Compound, System, Theory, Remark, r(Sr_attacked–O_leaving) [Å], Distance from the molecule-derived F to the attacked Sr site [Å], Distance between the F of the molecule and the transferred H [Å], Internuclear distance r from the migrating H to the leaving-group O [Å]
SrTiO3 (amorphous), "reaction Sr-O + HF → Sr-F + H-O of one molecule with one Sr-O bond, strontium–oxygen bond of 2.59 Å taken as representative, attacked strontium with 7 O neighbours, leaving oxygen bonded to 1 Ti and 3 Sr at 106°, 110° and 118° to the bond, in the product", r2SCAN+rVV10, a learned potential made the glass; other bonds change too; the molecule falls apart with no barrier; the attacked bond doesn't fully break, 2.77, 2.53, 3.48, 1.01